Simulation summary

* monoclinic I$_2$Te$_2$Th (space group C2/m, #12), two-dimensional (2D) nanosheet, 1L: r2SCAN+D3(BJ) theoretical minimum direct band gap 1.791 eV
* monoclinic GePt$_4$Si (space group C2/m, #12), neutral Ge-on-Si antisite defect, 24-atom supercell, elemental reference states: r2SCAN meta-GGA (remark: doubtful: it includes the strain energy of another functional's geometry) E$_{form}$ 1.08 eV
* trigonal As$_3$Ga$_2$In(11$\bar{2}$0) surface (space group P3m1, #156), 8.4 Å thick layer: WC VBM depth below vacuum 4.91 eV
* Al5P4As (space group Cm), neutral P-on-Al antisite (next to 2 As and 2 P), 30-atom cell, from the pure elements: SCAN (remark: doubtful: it includes the strain energy of another functional's geometry) E$_{form}$ 3.33 eV